ordered InP$_{0.5}$As$_{0.5}$ (P$\bar{4}$m2), +2% uniaxial strain along [001] / LDA / E(ε) − E(0): 1.781 meV atom⁻¹ / uniaxial stress (tension positive): 1.126 GPa
ordered Hf$_{0.5}$Zr$_{0.5}$O$_{2}$ (P$\bar{4}$m2), +2% uniaxial strain along [100] / GGA-PBE / E(ε) − E(0): 2.851 meV atom⁻¹ / uniaxial stress (tension positive): 4.061 GPa
SnSi3C2Ge2 (Cm), -0.5% biaxial strain in the (010) plane / PET-OMAD-S (machine-learned potential) / E(ε) − E(0): -0.212 meV atom⁻¹ / ⟨σ$_{∥}$⟩ (tension positive): -0.605 GPa
RuCoPtSi6 (P3m1), +1.5% shear strain between [1-100] and [0001] / PET-MAD-S 1.6 (machine-learned potential) / E(ε) − E(0): 0.471 meV atom⁻¹ / shear component of the stress tensor: 0.752 GPa